Simulation summary

With HSE06 with spin–orbit coupling, we obtain for Ge/Al0.1875Ga0.8125As0.5625P0.4375 on GaAs(110) (remark: this method failed a lab check: barrier for electrons) an electron barrier from the first layer into the second of 0.244 eV.